Calculated properties

1. ω-tungsten diboride, gold atom occupying a tungsten lattice site (AuW), substitution level 1/16: PBEsol energy of substitution 3.91 eV
2. Cu₅RuTi₆ in P4mm, neutral titanium vacancy (VTi) (site 6 of 6), 48-atom supercell, referenced to the pure elements: r2SCAN defect formation energy 2.47 eV
3. Al₃PAs₂ in Imm2, titanium atom occupying an aluminum lattice site (TiAl) (next to 2 As and 2 P), substitution level 1/15: PBEsol total spin moment per cell 1 Bohr magnetons, largest local spin magnetic moment μ_spin 0.656 Bohr magnetons
4. RuPbO₃ in P2₁/m: LDA computed VBM–CBM gap 0.44 eV
5. AgCaGe₂ in Pnma: HSE06 (remark: doubtful: it includes the strain energy of another functional's geometry) ΔEf -0.35 eV per atom
6. (100) Ag₅Au₃ surface in I4̄m2, film 10.2 angstroms in thickness: HISS WF 4.40 eV
7. Ni₇Cr in P4/mmm, molybdenum atom occupying a chromium lattice site (MoCr), substitution level 1/4: GAM (remark: doubtful) DOS within ~0.4 eV of EF 1.404 states/eV per atom, spin polarisation near the Fermi level -62.94 %, total spin moment per cell 2.418 Bohr magnetons, largest local spin magnetic moment μ_spin 2.421 Bohr magnetons
8. (101̄0) ZnPd₂CoSc₄ surface in R3̄m, film 5.3 angstroms in thickness: AM05 computed VBM–CBM gap 0.00 eV